Simulation summary

When the reaction W-O + H2O → W-OH + H-O of one molecule with one W-O bond in amorphous WO3 (at one 1.83 Å bond picked as typical, with the attacked W bonded to 6 O, and the leaving O to 2 W at an angle of 112° to the bond, in the product) is calculated with r²SCAN+rVV10 (remark: a learned potential made the glass; its cells are open ones, with large voids; the attacked bond doesn't fully break), the Bader charge of the attacked W is 2.99 e, the Bader charge of the leaving O is -1.25 e, the Bader charge of the molecule's O is -1.14 e and the Bader charge of the transferred H is 0.67 e.
When interstitial Zn diffusion in fluorite calcium difluoride (path: the lowest for long-range travel, charge 0) is calculated with PBEsol (remark: an unconfirmed saddle; not checked against measurements), the lowest principal value of the saddle's elastic dipole less the ground state's orientation average (positive if it expands the crystal) is -3.5 eV, the middle principal value of the saddle's elastic dipole less the ground state's orientation average (positive if it expands the crystal) is 2.6 eV and the highest principal value of the saddle's elastic dipole less the ground state's orientation average (positive if it expands the crystal) is 3.5 eV.
We ran r2SCAN on a (111) slab of AlAs (aluminium arsenide) (F4̄3m, No. 216) (As atom 0.74 Å beneath the outermost atom on one side of a stepped slab, thickness 19.7 Å, in-plane cell 8.03 Å × 8.03 Å, cell angle 60°) (remark: may depend on the slab's thickness) and found that its Bader charge is -1.84 e and its shortest As-Al distance is 2.428 Å.
When the reaction of HF(aq) with the low-k SiOCH model cluster Si(CH₃)(OH)₂-OSiH₃ that cleaves the Si–O bond (with 1 more explicit water and 1 M etchant, adduct-forming associative path) is calculated with r²SCAN-D4/SMD//B3LYP-D4 (remark: this method missed its lab check), the Gibbs energy barrier at 25 °C (largest rise from the reactants or any minimum reached first) is 77.7 kJ/mol and the log10 of the Eyring rate per bond in s⁻¹ (25 °C, 1 mol/L of etchant) is -0.8.
When the etch step (*Ge)GeCl3 → *GeCl + GeCl2(g) (GeCl2 leaving; once the site has reacted with 2 HCl) on (100) germanium with a 2×1 dimer reconstruction and every dimer atom singly H-terminated (computational cell spanning 1.28 nm² in the surface plane) is calculated with r²SCAN+rVV10 (remark: its k-points omit Γ, so the gap may be too wide), the highest occupied level of the slab (before the step, relative to vacuum) is -5.47 eV and the lowest unoccupied level of the slab (before the step, relative to vacuum) is -4.01 eV.
We ran PBE0-D3(BJ)/SMD//B3LYP-D4 on aqueous-phase Sn–O bond scission in the SnO₂ cluster model Sn(OH)₃-OSn(OH)₃ by HO₂⁻ without O–O cleavage in the anion (explicit solvation by 3 further H2O, 1 mol dm⁻³ etchant, mechanism in which the metal first coordinates the new ligand) (remark: this method missed its lab check; in ωB97M-V/SMD it lies below a neighboring minimum, so is no barrier from that side; includes the metal's uptake of water; the metal may hold too few waters; forms with a further bridge, which can be much lower, were left out) and found that its Gibbs energy of the second transition state relative to the separated reactants (H transfer, 25 °C) is -130.6 kJ/mol.
We ran rev-vdW-DF2 on the band of the Ge-Si stretch of Si bonded to three Cl and Ge (mixed with the symmetric Si-Cl stretch of Cl bonded to Si; skeletal bend at Si bonded to three Cl and Ge; one mode per cell) at the reacting site after the step SiCl2(g) + Cl* → SiCl3* (at a surface Ge atom next to Ge) on Si(001)-(2×1):Cl surface (cell covering 2.4 square nanometres) (remark: not checked against measurements; the product may have lower forms) and found that its infrared intensity (per cell, field normal to the surface) is 0.3 km/mol.
We ran HSE06 on a near-interface H-decorated N_C defect in the polar-face SiO₂/4H-SiC stack (4H-SiC(0001) Si-face/SiO₂, interface no. 1, 3.9 Å on the semiconductor side) (remark: one site in one model; a metastable level; the passivant doesn't stay bonded at the defect; its depth differs with its charge; this method missed its lab check) and found that its transition level above valence band of 4H-SiC (+2/+1) is 1.69 eV.
We ran r²SCAN+rVV10 on a W atom (in C5O5W; bonded to 5 C, and to 2 Pd of the surface) of reacted W(CO)6 (split into C5O5W (on Pd) and CO (on Pd)) on bare Pd(111) surface (θ = 0.95 nm⁻²) (remark: other products may be lower) and found that its shortest bond length W-C is 2.03 Å, its longest bond length W-C is 2.11 Å, its shortest bond length W-Pd (to the surface) is 2.58 Å, its longest bond length W-Pd (to the surface) is 2.61 Å and its height above the adsorbate-free surface's top heavy atom is 2.1 Å.
We ran r²SCAN+rVV10 on the band of the O-H stretch of OH bonded to Hf (the lower in wavenumber of 2 such; one mode per cell) at the reacting site after the step Hf-O-H* + SiH(NMe2)3 → Hf-O-SiH(NMe2)2* + HNMe2 (earlier: HfCl4 binds at O-H and loses Cl as HCl, then H2O replaces the grafted group's Cl with OH, releasing HCl (three times)) on SiO₂(101) (α-cristobalite, 4.9 single silanols/nm²) (cell covering 1.6 square nanometres) (remark: such values missed their lab check in r2SCAN+rVV10; the product may have lower forms) and found that its harmonic wavenumber is 3814 cm-1, its anharmonic wavenumber (Morse estimate) is 3630 cm-1 and its harmonic wavenumber with D in place of H is 2776 cm-1.
We ran r²SCAN+rVV10 on the reaction O-H* + O-ZnEt* → (O)2Zn* + C2H6 (later ligand exchange; following O-H* + ZnEt2 → O-ZnEt* + C2H6; the grafted Zn is bonded to one O and one OH of the surface) on hydroxylated rutile SnO2(110), with 4.7 terminal OH and 4.7 bridging OH per nm² (1.29 nm² cell) (remark: sensitive to the slab's thickness) and found that its H-C distance at the transition state (a bond that the reaction forms) is 1.43 Å, its Zn-O distance at the transition state (a bond that the reaction forms) is 2.72 Å, its O-H distance at the transition state (a bond that the reaction breaks) is 1.23 Å, its Zn-C distance at the transition state (a bond that the reaction breaks) is 2.09 Å and its lower bound on the transition state's imaginary frequency is 1153 cm-1.
We ran HISS on the Sb_In defect in cubic indium monophosphide (F4̄3m, No. 216) (M_tot = 1 μ_B at q = +1, M_tot = 0 μ_B at q = 0) (remark: this method missed its lab check) and found that its transition level above valence band (+1/0) is 1.40 eV and its transition level below conduction band (+1/0) is 0.33 eV.
We ran r²SCAN on HSE06 geometries on the (Hf_Ge–Si_Ge) defect complex in α-quartz germanium(IV) oxide (charge +1, spin 1/2, about C1 symmetry, nucleus: O with 1 Si at 1.69 Å and 1 Hf at 2.10 Å, with the most spin) (remark: HSE06, which gave the structure, may spread the hole too far; in a test radical the isotropic part was over 25% off the all-electron value) and found that its isotropic ¹⁷O hyperfine coupling a is -67.4 MHz and its axial ¹⁷O hyperfine coupling b (A∥ = a + 2b) is -87.8 MHz.
We ran HISS on a missing oxygen atom near the interface of o-HfO₂(100) on a-SiO₂ (at a depth of 4.5 Å inside the orthorhombic HfO₂, measured from interface 1, with 3 Hf nearest neighbours) (remark: one site in one model; shallow levels aren't counted; a nearby site is lower; a lower state of another sort isn't counted) and found that its stable charge with the Fermi level at the VBM of orthorhombic HfO2 is 2 e and its stable charge with the Fermi level at the CBM of orthorhombic HfO2 is -2 e.
When an O atom (in C5CrO5; bonded to C; 5.4 Å above the adsorbate-free surface's top heavy atom) of the adsorbed product of the step Cr(CO)6 → Cr(CO)5* + CO on (0001)-oriented α-Al₂O₃ with its surface hydroxylated to 15.3 bridging OH per nm² (θ = 0.73 nm⁻²) is calculated with r²SCAN ΔSCF on r²SCAN+rVV10 geometries (remark: not checked against measurements; the product may have lower forms), the core-level O 1s binding-energy shift (relative to O bonded to C in gaseous Cr(CO)6) is -2.55 eV, the initial-state part of the O 1s shift (relative to O bonded to C in gaseous Cr(CO)6) is -1.80 eV and the final-state (screening) part of the O 1s shift (relative to O bonded to C in gaseous Cr(CO)6) is -0.75 eV.
When a near-interface oxygen vacancy in the a-Al₂O₃/SnO(001) stack (distance to interface 2 = 6.1 Å, in a-Al₂O₃, Al coordination number 3) is calculated with r²SCAN+rVV10 (remark: one site in one model; not converged with the cell's size; a lower structure may be missing; the same calculation in HSE06 missed its lab check), the effective correlation energy U (charge +1) is -1.05 eV.
We ran r2SCAN on Ir on Ti's site in rutile TiO2 (P42/mnm) (net spin 1 μB at charge 0 and 0 μB at charge -1) (remark: depends on the cell's size; such values missed their lab check) and found that its relaxation energy (charge 0, from the geometry of charge -1) is 0.53 eV, its Huang Rhys factor (charge 0, from the geometry of charge -1) is 9.6, its effective phonon energy (charge 0, along the 0/-1 configuration coordinate) is 40 meV, its relaxation energy (charge -1, from the geometry of charge 0) is 0.52 eV, its Huang Rhys factor (charge -1, from the geometry of charge 0) is 9.3 and its effective phonon energy (charge -1, along the 0/-1 configuration coordinate) is 40 meV.
We ran PBEsol on r²SCAN geometries on an added Pd atom in a-SiN:H (H content 20 at.%) (EF = Eg/2 above the VBM) (remark: not checked against measurements; the glass is a bond-switching model; the guest binds to a flaw of the glass in some cells) and found that its most stable charge state is 0.00 e.
When an isolated 1.17 nm thick (101̄0) slab of Ru (elemental ruthenium) (P6₃/mmc, No. 194) (ordered hydrogen adlayer of 8.7 atoms per nm² on top of a slab of 10 atomic layers, each face cut at a plane of ruthenium 0.78 Å above the next plane) is calculated with RPBE on rescaled r²SCAN geometries (remark: this method missed its lab check on elements' work functions), the work function (mean of the top and bottom faces) is 4.83 eV.
We ran HSE06 at r²SCAN's lattice on the (Be_Ga–Fᵢ) defect complex in α-gallium mononitride (charge -1, Cs symmetry, local vibrational mode: the 3rd highest of 7, mostly of atoms other than the defect's F and Be) (remark: may lie within the host's longitudinal optical band) and found that its harmonic wavenumber is 760 cm-1.
When the reaction C=C + NH3 → C(NH2)-CH of one molecule with one C=C bond in hydrogenated amorphous carbon with 36 atomic percent hydrogen (simulated as C₉₆H₅₄) (3 typical bonds, averaged) is calculated with rev-vdW-DF2 on r²SCAN+rVV10 geometries (remark: barely checked against measurements; the glass is a bond-switching model; probably about 0.2 eV too low, to judge by coupled cluster on molecules), the transition-state energy (relative to the free gas and the empty glass) is 3.16 eV and the activation barrier (from the molecule's lowest state beside the bond) is 3.18 eV.
When the aqueous cleavage of the Si-O bond of Si(SiH3)3-OH (a cluster model of silicon) by F⁻ (microsolvated by 3 extra waters, 1 mol/L etchant, associative route) is calculated with PBE0-D3(BJ)/SMD//B3LYP-D4 (remark: this method missed its lab check), the Gibbs energy of the product complex relative to the separated reactants (25 °C) is 87.2 kJ/mol.
When an O atom (bonded to 2 In and 1 Ga; 3.99 Å from the defect) at an O vacancy holding one H (charge +1; as H on metal; the missing O was bonded to 4 In; nearest metals In at 2.2 Å, In at 2.2 Å, In at 2.5 Å, In at 2.6 Å and Ga at 3.6 Å) in amorphous In-Ga mixed oxide with a molar In-to-Ga ratio of 2:1 is calculated with HSE06 on r²SCAN geometries (remark: such values missed their lab check; a learned potential made the glass), the quadrupole coupling C_Q of ¹⁷O is 6.02 MHz.
We ran rev-vdW-DF2 on Al(C2H5)Cp adsorbed on Al/Ru-terminated RuAl(110) (remark: this method missed its lab check; an adsorbate's ring lies on the surface, and has nearly left its metal; some starts fell apart, so it may be short-lived) and found that its formation energy (against Al(s), CH4(g) and H2(g)) is 4.34 eV.
We ran r2SCAN on Hf₀.₅Zr₀.₅O₂:Zn (Pca2₁, 3.12% cation-site substitution, 1.56% of O sites vacant for charge balance) ((001)-oriented film at +2% biaxial strain, single Zr₁₆Hf₁₅ZnO₆₃ special quasirandom structure, lowest unconstrained polarization-switching path found for 32 formula units) (remark: not checked against measurements; the path passes a structure below both polar states; its saddle is one of uniform reversal) and found that its switching barrier is 11.7 meV per formula unit.
When perovskite-type BaTiO₃ in which strontium replaces 1 of the barium atoms and zirconium replaces 1 of the titanium atoms in 8 formula units (single SQS cell, stress σ = 0, SG R3m, pseudocubic setting with a ≤ b ≤ c) is calculated with r²SCAN+rVV10 (remark: not checked against measurements; the cell is polar, so this may be a frozen ferroelectric's response; includes local shifts around the defects), the ionic polarization from formal charges is 21.3 μC/cm².
When the reaction CH3OH* → CH3* + OH* on Rh(211) precovered with 1.7 acac per nm² (1.78 nm² cell, acac: acetylacetonate) is calculated with rev-vdW-DF2 (remark: this method missed its lab check on clean surfaces' barriers; the clean surface's cell may differ in width), the energy of the transition state less that on the clean surface, both relative to the gas is 0.01 eV.
We ran LAK on r²SCAN geometries on an In atom (bonded to 5 O; 3.95 Å from the defect) at an O vacancy holding one H (charge -1; as H on metal; the missing O was bonded to 2 In and 1 Zn; nearest metals In at 1.5 Å, In at 1.8 Å, Zn at 2.1 Å, Ga at 3.3 Å and Zn at 3.5 Å) in reduced-density amorphous InGaZnO₄ (ρ = 5.24 g cm⁻³) (remark: such values missed their lab check, which had only other elements; a learned potential made the glass; it may ionize in a larger cell; metals trap two of the electrons, and in HSE06 such forms are almost never as stable as charge +1) and found that its quadrupole coupling C_Q of ¹¹⁵In is -323 MHz.
When an In atom (with a share of the trapped electrons; neighbours O at 2.09, 2.15, 2.22 and 2.27 Å; nearest metal Zn at 2.61 Å; 2.78 Å from the defect) at interstitial H (charge -1; as a hydroxyl; nearest metals Zn at 2.3 Å, Zn at 2.5 Å, Zn at 2.5 Å, Zn at 2.5 Å and In at 2.8 Å) in amorphous In-Zn oxide (In:Zn = 1:5) is calculated with HSE06 on r²SCAN geometries (remark: such values missed their lab check, which had only other elements; a learned potential made the glass; it may ionize in a larger cell; metals trap two of the electrons, and in HSE06 such forms are almost never as stable as charge +1; includes a lasting rearrangement of the glass; the sign means little, as η is near 1), the quadrupole coupling C_Q of ¹¹⁵In is -157 MHz and the field-gradient asymmetry η is 0.76.
When the reaction Al-O + H2 → Al-H + H-O of one molecule with one Al-O bond in amorphous Al2SiO5 (at one 1.7 Å bond picked for a low transition state and for a low product, with the attacked Al bonded to 4 O, and the leaving O to 2 Al at an angle of 126° to the bond) is calculated with r²SCAN+rVV10 (remark: a learned potential made the glass), the calculated gap of the cell at Γ (before the molecule comes) is 4.51 eV and the calculated gap of the cell at Γ (with the molecule beside it, before it reacts) is 4.62 eV.
When a Ga atom (bonded to 4 O; 3.12 Å from the defect) at an O vacancy holding one H (charge +1; as H on metal; the missing O was bonded to 2 Ga and 1 Zn; nearest metals Ga at 1.6 Å, Zn at 2.4 Å, Ga at 2.4 Å, Ga at 3.1 Å and Ga at 3.1 Å) in amorphous Ga-Zn mixed oxide with a molar Ga-to-Zn ratio of 2:1 is calculated with HSE06 on r²SCAN geometries (remark: such values missed their lab check; a learned potential made the glass; the sign means little, as η is near 1), the quadrupole coupling C_Q of ⁷¹Ga is -12.1 MHz.
When the (Mg_Hf–Zr_Hf) defect complex in monoclinic hafnium(IV) oxide (charge -1, spin 1/2, about C1 symmetry, nucleus: Hf with 7 O at 2.04 to 2.23 Å, 2.23 Å from the atom with the most spin) is calculated with DD-PBE0 on HSE06 geometries (remark: this charge is never the stable one), the net spin on the atom (in its Voronoi cell) is -0.011 electrons.